Computed values

compound, symmetry, theory, remark, formation enthalpy [eV per atom]
Mg2HgZnS4, R3m, r2SCAN, -, -1.12
AgYBaTe3, Cmcm, PBEsol, -, -1.28
FeLuSr2O6, Fm-3m, PBEsol, not the ground state, -2.57
Cu2Mo, P4/mmm, MS-B86bl, doubtful: it includes the strain energy of another functional's geometry, 0.84
InNb4C2S, P-6m2, LDA, doubtful: it includes the strain energy of another functional's geometry, -0.77
Cu4Ag, I4/m, HSE06, -, 0.06
ZnCdMg2O4, P-4m2, TM, -, -1.94
CdAg2GeS2Te2, Fmm2, LDA, -, -0.21
GaLi3P2O8, C2/m, r²SCAN+D4, doubtful: it includes the strain energy of another functional's geometry, -2.53
SnCu2STeSe, P21, HSE06, -, -0.33
Zn3Ni2Y, P6/mmm, PBEsol, -, -0.41
Ta2TiN3, P-62c, PBEsol, -, -1.47